DFT results

With MACE-MPA-0 (machine-learned potential), we obtain for orthorhombic B2GaIn2Sb5 in Imm2 a bulk modulus B of 54 GPa.

Calculations on trigonal GdLaO2Te in P3m1 with DFT (PBE) yield a maximum spin magnetic moment on a single atom of 6.761 Bohr magnetons.